crystal  symmetry  system  functional  remark  result
CdNa2PbS2Se2  Fmm2  -  HSE06 hybrid DFT  doubtful  hole mass (harmonic mean over directions) 1.156 m_e
Ca3SeC3  Cmmm  -  r2SCAN meta-GGA  -  hole mass (harmonic mean over directions) 0.889 m_e
HgMg2Se6Zn3  P3m1  -  r2SCAN meta-GGA  -  hole mass (harmonic mean over directions) 0.365 m_e
As8MgSi4Zn3  P1  -  DFT (PBEsol)  -  hole mass (harmonic mean over directions) 0.201 m_e; shear modulus (Hill average) 37.94 GPa; Young's modulus (Hill average) 96.65 GPa; highest zone-centre vibration of the computed cell 406.0 cm⁻¹; energy of mixing from MgSiAs2 and ZnSiAs2 in the Pna21 structure 7.326 meV/atom; Poisson's ratio (Hill average) 0.274
AlInS2  Cc  -  DFT-LDA  -  hole mass (harmonic mean over directions) 0.487 m_e
CaSnN2  P4/nmm  -  DFT (PBEsol)  doubtful  hole mass (harmonic mean over directions) 0.648 m_e
Ba4GeS7SeSn  P1  -  DFT (PBEsol)  -  hole mass (harmonic mean over directions) 0.502 m_e; shear modulus (Hill average) 14.03 GPa; Young's modulus (Hill average) 36.25 GPa; highest zone-centre vibration of the computed cell 381.6 cm⁻¹; energy of mixing from Ba4Sn2SeS7 and Ba4Ge2SeS7 in the P1 structure 7.137 meV/atom; Poisson's ratio (Hill average) 0.292
Cs3Fr2H6Rb  Cm  -  r2SCAN meta-GGA  doubtful  hole mass (harmonic mean over directions) 0.755 m_e
F6KLi5  C2/m  -  HSEsol  doubtful  hole mass (harmonic mean over directions) 4.000 m_e
AlAsGa2P2  I-4m2  -  r²SCAN-L  -  hole mass (harmonic mean over directions) 0.251 m_e
Cu2In2STe3  C2  -  r2SCAN meta-GGA  -  hole mass (harmonic mean over directions) 0.381 m_e
AgCdCuSe4Si  I-4  -  WC  -  hole mass (harmonic mean over directions) 0.182 m_e
BrMg2N  R-3m  -  WC  -  hole mass (harmonic mean over directions) 0.550 m_e
NaCl-type OSr  -  under 4 GPa pressure  DFT (PBEsol)  -  hole mass (harmonic mean over directions) 0.790 m_e
SSeTe4Zn6  I222  -  DFT (PBEsol)  doubtful  hole mass (harmonic mean over directions) 0.331 m_e
LaNbO6Sr2  C2/m  -  EV93  -  hole mass (harmonic mean over directions) 3.565 m_e
LiYSe2  P3m1  -  v2-sregTM  -  hole mass (harmonic mean over directions) 0.506 m_e
AcNa2S2Te2Y  P2/m  -  r²SCAN+D3(BJ)  doubtful  hole mass (harmonic mean over directions) 0.580 m_e
Ba2BiI  R-3m  -  r2SCAN meta-GGA  doubtful  hole mass (harmonic mean over directions) 0.621 m_e
Br2Cl4InSc  C2  -  DFT-LDA  doubtful  hole mass (harmonic mean over directions) 1.190 m_e
BaCaSn2O6  Imm2  -  TASK  doubtful  hole mass (harmonic mean over directions) 2.007 m_e
Mg2STe3Zn2  Pmm2  -  r²SCAN+D4+SOC  doubtful  hole mass (harmonic mean over directions) 0.349 m_e
CaCl6CsLa  P312  -  HSE06 hybrid DFT  doubtful  hole mass (harmonic mean over directions) 1.911 m_e
Ca2O3V  C2/m  -  r2SCAN meta-GGA  doubtful  hole mass (harmonic mean over directions) 7.625 m_e